Simulation summary

CH₄ at the mono-H-terminated Ge(111) surface, one H per topmost Ge, undissociated, 0.80 molecules/nm² by r2SCAN+rVV10 => surface distortion energy 0.00 eV, E(adsorbate in adsorbed geometry) − E(relaxed free adsorbate) 0.00 eV, interaction energy of the strained adsorbate and surface in the distortion/interaction analysis -0.09 eV, Ec^nl contribution to E_ads -0.07 eV, ΔZPE_ads 0.02 eV, highest-frequency harmonic mode of the adsorbate 3144 cm-1
atomic N adsorbed on GaN(0001), with three F for every four top Ga atoms, surface coverage 0.95 /nm² by r2SCAN+rVV10 (remark: the slab has an unscreened polarization field; a bond of the surface opens) => surface distortion energy 2.96 eV, interaction energy of the strained adsorbate and surface in the distortion/interaction analysis -5.03 eV, Ec^nl contribution to E_ads -0.11 eV, ΔZPE_ads 0.12 eV, highest-frequency harmonic mode of the adsorbate 1168 cm-1
CH₄ adsorbate on hydroxylated α-phase Al₂O₃(0001) with surface densities of 5.1 nm⁻² terminal OH and 5.1 nm⁻² bridging OH, undissociated, 0.73 molecules/nm² by r2SCAN+rVV10 => surface distortion energy 0.00 eV, E(adsorbate in adsorbed geometry) − E(relaxed free adsorbate) 0.00 eV, interaction energy of the strained adsorbate and surface in the distortion/interaction analysis -0.16 eV, Ec^nl contribution to E_ads -0.08 eV, ΔZPE_ads 0.03 eV, highest-frequency harmonic mode of the adsorbate 3131 cm-1
CO adsorbed on fluorinated bixbyite Y2O3(111), with 9.3 F per nm², coverage 0.52 per nm², intact by r2SCAN+rVV10 (remark: one of several forms of this termination) => surface distortion energy 0.02 eV, E(adsorbate in adsorbed geometry) − E(relaxed free adsorbate) 0.00 eV, interaction energy of the strained adsorbate and surface in the distortion/interaction analysis -0.41 eV, Ec^nl contribution to E_ads -0.09 eV, ΔZPE_ads 0.04 eV, highest-frequency harmonic mode of the adsorbate 2233 cm-1
F2 adsorbed on chlorinated rutile TiO2(110), with 2.6 terminal Cl and 2.6 bridging Cl per nm², coverage 0.87 per nm², intact by r2SCAN+rVV10 (remark: at best metastable, as a reacted form is lower in r2SCAN+rVV10) => surface distortion energy 0.02 eV, E(adsorbate in adsorbed geometry) − E(relaxed free adsorbate) 0.03 eV, interaction energy of the strained adsorbate and surface in the distortion/interaction analysis -0.38 eV, Ec^nl contribution to E_ads -0.15 eV, ΔZPE_ads 0.02 eV, highest-frequency harmonic mode of the adsorbate 787 cm-1
GaMe3 adsorbed on AlN(0001), with three F for every four top Al atoms, undissociated, 1.00 molecules/nm² by r2SCAN+rVV10 (remark: the slab has an unscreened polarization field; at best metastable, as a reacted form is lower in r2SCAN+rVV10; a bond of the surface opens) => surface distortion energy 1.74 eV, E(adsorbate in adsorbed geometry) − E(relaxed free adsorbate) 2.02 eV, interaction energy of the strained adsorbate and surface in the distortion/interaction analysis -6.19 eV, Ec^nl contribution to E_ads -0.43 eV
SiH(NMe2)3 adsorbed on bare Pd(111), undissociated, 0.95 molecules/nm² by r2SCAN+rVV10 (remark: partly dissociated, with a bond stretched by over 18%; at best metastable, as a reacted form is lower in r2SCAN+rVV10) => surface distortion energy 0.07 eV, E(adsorbate in adsorbed geometry) − E(relaxed free adsorbate) 5.25 eV, interaction energy of the strained adsorbate and surface in the distortion/interaction analysis -7.22 eV, Ec^nl contribution to E_ads -1.10 eV
EtOH adsorbed on hydroxylated monoclinic ZrO2(-111), with 2.3 terminal OH, 2.3 bridging OH and 2.3 H2O per nm², undissociated, 0.75 molecules/nm² by r2SCAN+rVV10 => surface distortion energy 0.16 eV, E(adsorbate in adsorbed geometry) − E(relaxed free adsorbate) 0.05 eV, interaction energy of the strained adsorbate and surface in the distortion/interaction analysis -1.43 eV, Ec^nl contribution to E_ads -0.26 eV
BF₃ adsorbed on an amorphous HfO₂ surface carrying 6.7 F per nm², undissociated, 0.84 molecules/nm² by r2SCAN+rVV10 (remark: one small patch, and a learned potential made the glass; the surface is metastable, as it has a lower form) => surface distortion energy 0.74 eV, E(adsorbate in adsorbed geometry) − E(relaxed free adsorbate) 2.01 eV, interaction energy of the strained adsorbate and surface in the distortion/interaction analysis -4.44 eV, Ec^nl contribution to E_ads -0.27 eV, ΔZPE_ads 0.04 eV, highest-frequency harmonic mode of the adsorbate 1301 cm-1
GaEt3 adsorbed on bare θ-TaN(0001), ending in Ta, undissociated, 1.12 molecules/nm² by r2SCAN+rVV10 (remark: the surface is metastable, as it has a lower form; at best metastable, as a reacted form is lower in r2SCAN+rVV10) => surface distortion energy 0.25 eV, E(adsorbate in adsorbed geometry) − E(relaxed free adsorbate) 2.08 eV, interaction energy of the strained adsorbate and surface in the distortion/interaction analysis -5.33 eV, Ec^nl contribution to E_ads -0.83 eV
SiF4 adsorbed on hydroxylated wurtzite ZnO(0001), with 5.6 bridging OH per nm², coverage 0.92 per nm², intact by r2SCAN+rVV10 (remark: the slab has an unscreened polarization field; a bond of the surface opens) => surface distortion energy 1.18 eV, E(adsorbate in adsorbed geometry) − E(relaxed free adsorbate) 3.11 eV, interaction energy of the strained adsorbate and surface in the distortion/interaction analysis -6.19 eV, Ec^nl contribution to E_ads -0.32 eV, ΔZPE_ads 0.02 eV, highest-frequency harmonic mode of the adsorbate 921 cm-1
Cu(100) with adsorbed W(CO)₆ and no other surface species or termination layer, undissociated, 0.99 molecules/nm² by r2SCAN+rVV10 (remark: at best metastable, as a reacted form is lower in r2SCAN+rVV10) => surface distortion energy 0.00 eV, E(adsorbate in adsorbed geometry) − E(relaxed free adsorbate) 0.02 eV, interaction energy of the strained adsorbate and surface in the distortion/interaction analysis -0.51 eV, Ec^nl contribution to E_ads -0.40 eV